{"compound": "Mo(110)-(2×1)-O (θ = 1/2, 3-fold hollow sites)", "system": "surface O atom (bonded to 3 Mo, and to Si of the adsorbate; 0.3 Å above the adsorbate-free surface's top heavy atom) beside reacted SiHCl3 (split into Cl2HSi (on O) and Cl (on Mo)), surface coverage 0.89 nm⁻²", "method": "r²SCAN on r²SCAN+rVV10 geometries", "remark": "other products may be lower", "Q_Bader of O (ground state) [e]": -1.45, "final-state partial charge on O from Bader analysis, including the charge of the core hole [e]": -0.92}
{"compound": "fluorite-type AuAl2", "system": "at the r2SCAN equilibrium geometry", "method": "r²SCAN + Boltzmann transport with a constant mean free path", "remark": "not checked against measurements", "transverse orbital magnetoresistance ratio averaged over three axes for field times mean free path of 100 T nm [%]": 0.73, "transverse orbital magnetoresistance ratio averaged over three axes for field times mean free path of 1000 T nm [%]": 21, "orbital contribution to the longitudinal magnetoresistance at Bλ = 100 T nm, averaged over x, y and z [%]": 0.74, "orbital contribution to the longitudinal magnetoresistance at Bλ = 1000 T nm, averaged over x, y and z [%]": 17}
{"compound": "OH⁻-mediated Si–Ge bond scission in the SiGe model cluster SiH(GeH3)(OH)-GeH3 in water", "system": "microsolvated by 3 extra waters, 1 mol/L etchant, associative route", "method": "ωB97M-V/SMD//B3LYP-D4", "remark": "this method missed its lab check; the change with temperature is unreliable; ωB97M-V's barriers for Ge and SiGe are far above those from measured etch rates", "maximum Gibbs energy rise from the reactants or any minimum to a later transition state at 80 °C [kJ/mol]": 53.7, "base-10 logarithm of the per-bond Eyring rate in s⁻¹ at 80 °C and an etchant concentration of 1 mol L⁻¹": 4.9}
{"compound": "monoclinic HfO2", "space_group": "P21/c", "system": "interstitial B, net spin 1 μB at charge -2 and 0 μB at charge -3, in a metastable form at charge -2", "method": "DFT-HSE06", "remark": "one charge is never the lowest (negative U); such barriers missed their lab check, and real ones can be far lower", "classical thermal barrier for electron capture from the 1D configuration-coordinate model, starting charge state -2 [eV]": 0.03, "activation barrier for capture of an electron at charge -2, Marcus model [eV]": 0.02}